First-principles data

We ran PBEsol on Hf2GeSiO8 in Cmm2 (+1.8% shear strain between [001] and [100]) and found that its harmonic mean of the directional hole effective masses is 2.029 m₀, its E(ε) − E(0) is 1.233 meV per atom and its shearing stress (τ) is 2.108 GPa.

When GeSiN2O in Cm (+3% uniaxial strain along [010], other dimensions held) is calculated with LDA, the harmonic mean of the directional hole effective masses is 2.178 m₀.

We ran RPBE on W4Se5Te3 in P3m1 (-1.5% uniaxial strain along [1-100], other dimensions held) and found that its harmonic mean of the directional hole effective masses is 1.014 m₀.

We ran PBE on InGaS3 in C2/m (+2% biaxial strain in the (100) plane, other dimensions held) (remark: doubtful) and found that its harmonic mean of the directional hole effective masses is 1.141 m₀.

When beta-quartz SiO2 is calculated with LDA (remark: doubtful), the harmonic mean of the directional hole effective masses is 2.912 m₀.

We ran LDA on 2H-SnS2 (+0.8% biaxial strain in the (0001) plane) and found that its harmonic mean of the directional hole effective masses is 0.599 m₀, its E(ε) − E(0) is 1.121 meV per atom and its average in-plane stress (σxx + σyy)/2 (tensile > 0) is 1.050 GPa.

We ran PBE on SnSi2O6 in C2 (-1.6% biaxial strain in the (001) plane) and found that its harmonic mean of the directional hole effective masses is 2.936 m₀.

When H12CuSnN2O6 in P-1 (+3% biaxial strain in the (100) plane) is calculated with r²SCAN+D3(BJ) (remark: doubtful), the harmonic mean of the directional hole effective masses is 3.294 m₀.